PBEsol run on tetragonal Fe2Pt9V (space group P4/mmm), neutral vacant vanadium site, relative to the pure elements, supercell of 48 atoms finished: energy of formation = 2.07 eV
PBEsol run on BaRhPdSb2, (100) film, about 9 Å thick (on the ordered crystal's own axes), with Co for the outermost Rh finished: magnetization M = 0.10 μB per atom
r2SCAN run on trigonal C2Ge4Si5Sn (space group P3m1) finished: lattice constant a = 3.718 Å, lattice constant c = 18.47 Å
PBEsol run on ZrRuFeSn (space group F-43m) finished: lowest zone-center optical phonon frequency (negative if imaginary) = 195.2 cm⁻¹